{"compound": "amorphous InGaZnO4 of low density (5.24 g/cm³)", "system": "Zn atom (bonded to 4 O; 3.94 Å from the defect) at an O vacancy holding one H (charge -1; as H on metal; the missing O was bonded to 1 In, 2 Ga and 1 Zn; nearest metals Zn at 1.6 Å, In at 2.0 Å, Ga at 2.3 Å, In at 3.2 Å and Ga at 3.4 Å)", "method": "HSE06 on r2SCAN geometries", "remark": "such values missed their lab check; a learned potential made the glass; it may ionize in a larger cell; metals trap two of the electrons, and in HSE06 such forms are almost never as stable as charge +1", "⁶⁷Zn quadrupolar coupling constant C_Q [MHz]": 23.2}